Calculated properties

Cu5Co2 (#71); HSE06; density of states within about 0.4 eV of the Fermi energy 0.269 states/eV per atom; spin polarization ratio near the Fermi energy -23.48 %; largest atomic spin magnetic moment 2.176 μB
Ir2Mo5Nb (#115), neutral V_Nb center, 32-atom cell, from the pure elements; PBEsol; formation energy 2.95 eV